BaSr2Tl3S3Cl3 (space group Cm, monoclinic), +1% equibiaxial strain in (001) by r2SCAN (remark: without LO-TO splitting) → highest-frequency Γ mode without LO–TO splitting 216 cm^-1